Calculated properties

crystal, space group, method, result
Y3Rh2Sn3, P-62m, r2SCAN, Sn 5p electron count per atom (filled states) 2.7; mean energy of the filled tin 5p states measured from the Fermi level -2.54 eV
AcCeNa2Te4, P2/m, r2SCAN+rVV10, Ce 5d electron count per atom (filled states) 1.7; Ce 4f electron count per atom (filled states) 1.2; barycentre of the filled part of the Ce 4f band referenced to the valence band edge Ev -0.15 eV; Ac 6d electron count per atom (filled states) 1.9; Ac 5f electron count per atom (filled states) 0.4; barycentre of the filled part of the Ac 5f band referenced to the valence band edge Ev -2.66 eV
CuAgLa2O2Te2, P-4m2, r2SCAN, Ag 4d electron count per atom (filled states) 9.9; barycentre of the filled part of the Ag 4d band referenced to the valence band edge Ev -4.60 eV; La 5d electron count per atom (filled states) 1.4; barycentre of the filled part of the La 5d band referenced to the valence band edge Ev -4.08 eV; La 4f electron count per atom (filled states) 0.2; barycentre of the filled part of the La 4f band referenced to the valence band edge Ev -3.12 eV
InCu2Ba, P63/mmc, r2SCAN, In 5p electron count per atom (filled states) 3.2; mean energy of the filled indium 5p states measured from the Fermi level -2.19 eV